Calculated properties

* gaseous Ru(acac)3, 10 Pa in 100 Pa of N2, acac: acetylacetonate: unimolecular rate theory on PBE0-D3(BJ) (remark: the same calculation in ωB97M-V missed its lab check on main-group rates) log10 of an upper bound on the total one-step unimolecular decomposition rate in s⁻¹ (100 °C) -18.6, log10 of an upper bound on the total one-step unimolecular decomposition rate in s⁻¹ (200 °C) -10.8, log10 of an upper bound on the total one-step unimolecular decomposition rate in s⁻¹ (300 °C) -5.6, log10 of an upper bound on the total one-step unimolecular decomposition rate in s⁻¹ (400 °C) -1.7, temperature at which an upper bound on the total one-step unimolecular decomposition rate reaches 0.01 s⁻¹ 390 °C
* the gas-phase reaction CuCp(CO) → CuCp + CO: a collision-limit estimate on CCSD(T)//PBE0-D3(BJ) (remark: not checked against measurements) log10 of an upper bound on the high-pressure rate constant in s⁻¹ (200 °C) -4.5, log10 of an upper bound on the high-pressure rate constant in s⁻¹ (300 °C) -0.5, log10 of an upper bound on the high-pressure rate constant in s⁻¹ (400 °C) 2.2
* extra Ru atom in porous organosilicate glass (SiCOH) with two methyl groups to three Si, +1 charge state, Fermi level at the middle of the gap, averaged over supercells using the most stable site in each: r²SCAN (remark: not checked against measurements; the glass is a bond-switching model) solution energy (against bulk Ru) 5.00 eV, solution energy (against a free Ru atom) -1.27 eV
* titanium at the coincidence-lattice interface of ruthenium (0001) with the nitrogen-terminated (111) face of TiN, areal solute density 1/1.01 nm⁻², commensurate 16:13 surface cells, θ = 13.9°, ε(TiN) = 0.3%, 0.3%: r²SCAN (remark: this method missed its lab check; an idealized interface, with no sites tried inside the TiN) Rice-Wang change in the work of separation per solute atom (negative if embrittling) (solute on the Ru fracture surface) 1.62 eV, change in the work of separation per area (solute on the Ru fracture surface) 0.26 J/m²